First-principles data

- Cs₂TlBaBr₆ (cesium thallium barium bromide) in P2₁/c: r2SCAN+rVV10 formation energy -1.7 eV per atom
- C₁₅H₁₃MnNO₅ in P1̄: r2SCAN+rVV10 formation energy -0.3 eV per atom
- RaMnP₂O₇ in P1̄: r2SCAN+U formation energy -2.8 eV per atom
- V-Al compound V₂Al₃ in C2/m: r2SCAN formation energy -0.3 eV per atom
- BaCuAl2 in R-3m: r2SCAN formation energy -0.2 eV per atom
- SrPd₃Sb (strontium palladium antimonide) in Imma: r2SCAN formation energy -0.7 eV per atom
- Mg5NiAg2 in Pbam: r2SCAN formation energy -0.1 eV per atom
- Mo-Rh-Pt compound Mo₂Rh₂Pt in C2/c: r2SCAN formation energy -0.2 eV per atom
- RbCo2As2 in I4/mmm: r2SCAN formation energy -0.4 eV per atom
- Sr3GeSe4 in Pmm2: r2SCAN+rVV10 formation energy -1.8 eV per atom
- LaNi₁₀Si₂ (lanthanum nickel silicide) in Immm: r2SCAN formation energy -0.3 eV per atom
- CsRb2TaPo4 in I-42m: r2SCAN+rVV10 formation energy -0.7 eV per atom
- Fe₄O₂(O₃)(AsO₄)₃(O₂)₂ in Cmm2: r2SCAN+U formation energy -1.0 eV per atom
- Nb-Pd-Cu compound NbPd₆Cu in P4/mmm: r2SCAN formation energy -0.3 eV per atom
- Cs₄SrNp₃O₁₂ (cesium strontium neptunium oxide) in Im3̄m: r2SCAN formation energy -2.8 eV per atom
- K₂Cu(CO₃)₂ in Fdd2: r2SCAN+U formation energy -1.7 eV per atom
- Nb-W-Mo compound Nb₂W₃Mo in Cmmm: r2SCAN formation energy -0.1 eV per atom
- Ni(O₂)₂F₂ in Pca2₁: r2SCAN+rVV10 formation energy -0.9 eV per atom
- K2LiGaF6 in Fm-3m: r2SCAN formation energy -3.1 eV per atom
- K₂Na₂Sb₂F₁₀·3H₂O in Cmcm: r2SCAN formation energy -2.2 eV per atom
- Fe-Rh-Ir compound Fe₃Rh₄Ir in Pmma: r2SCAN formation energy -0.1 eV per atom
- Y4PtPS2 in P2/m: r2SCAN formation energy -1.9 eV per atom
- LiNiSi₄O₁₀ in P2/c: r2SCAN+U formation energy -2.7 eV per atom
- La(SeH)2Cl in P21/m: r2SCAN formation energy -1.3 eV per atom
- V₄O₃F₉ in P1: r2SCAN+U formation energy -3.0 eV per atom
- ZrZn₂Sb (zirconium zinc antimonide) in I4̄m2: r2SCAN formation energy -0.3 eV per atom
- Ni2RhAu in P4/mmm: r2SCAN formation energy 0.1 eV per atom
- Ba-Ca-Al compound BaCa₃Al₈ in R3m: r2SCAN formation energy -0.3 eV per atom
- C₁₆H₂₈Co₂N₂O₂₂P₄ in P1̄: r2SCAN+rVV10 formation energy -0.9 eV per atom
- Tl₂CoGeO₆ in R3: r2SCAN+U formation energy -1.2 eV per atom
- Rb3Ac3PuO8 in R-3m: r2SCAN+U formation energy -3.0 eV per atom
- MgAuAs in P63mc: r2SCAN formation energy -0.4 eV per atom